CeNi<sub>4</sub>Si(110) slab (Cmmm), outermost layer CeNi, subsurface Ni / r2SCAN / work function Φ 3.31 eV
CoSn(BO<sub>3</sub>)<sub>2</sub>(0001) slab (R-3), outermost layer a half-occupied layer of Co, subsurface BO<sub>3</sub> / r²SCAN+U / local moment on the cobalt atoms nearest the surface 2.43 μ_B